Calculated properties

Q: What does harmonic transition-state theory on RPBE//rev-vdW-DF2 give for the elementary step Al(CH3)2* + * → Al(CH3)* + CH3* on Al-terminated Ni2Al3(10-11)?
A: The log10 kf(200 °C) in s⁻¹ is 12.8, the log10 kf(300 °C) in s⁻¹ is 12.8, the log10 kf(400 °C) in s⁻¹ is 12.9 and the log₁₀(k_−1/s⁻¹), reverse step, per site with θ = 1 for each reacting adsorbate, T = 300 °C is 5.5.

Task: estimate the harmonic transition-state theory on r2SCAN+rVV10//rev-vdW-DF2 result for the surface step [AlH2(Me-amd)]_ads → [AlH2]_ads + [Me-amd]_ads on the Cu(111) facet (Me-amd: N,N'-dimethylacetamidinate) (remark: the same calculation in rev-vdW-DF2 missed its lab check on barriers; DFT didn't follow the whole path).
Answer: log10 kf(200 °C) in s⁻¹ 6.9, log10 kf(300 °C) in s⁻¹ 8.0, log10 kf(400 °C) in s⁻¹ 8.8 and log10 of the reactive sticking coefficient at 300 °C 0.0

Q: What does harmonic transition-state theory on r2SCAN+rVV10//rev-vdW-DF2 give for the reaction MoO2Br2* → MoO2Br* + Br* on Si-terminated Mo3Si(110) precovered with 7.4 Cl per nm² (1.35 nm² cell) (remark: the same calculation in rev-vdW-DF2 missed its lab check on clean surfaces' barriers; the layer rearranges into a higher form than its reference, and a lower one may exist; the barrier may be far too high, as the top wasn't joined to the reactant; no saddle, as the path falls straight to the products; may be too fast, as any rise to the separated fragments isn't counted)?
A: The log10 kf(200 °C) in s⁻¹ is 4.4, the log10 kf(300 °C) in s⁻¹ is 5.6, the log10 kf(400 °C) in s⁻¹ is 6.5 and the log10 of the reactive sticking coefficient at 300 °C, neglecting site blocking by the layer is -0.2.

Task: estimate the harmonic transition-state theory on optB88-vdW//rev-vdW-DF2 result for CHCCHCC(ads) → CCCHCC(ads) + H(ads) on RuAl(110) with mixed Al/Ru termination (remark: the same calculation in rev-vdW-DF2 missed its lab check on barriers).
Answer: log10 kf(200 °C) in s⁻¹ 4.3, log10 kf(300 °C) in s⁻¹ 5.9, log10 kf(400 °C) in s⁻¹ 7.0 and log₁₀(k_−1/s⁻¹), reverse step, per site with θ = 1 for each reacting adsorbate, T = 300 °C 7.6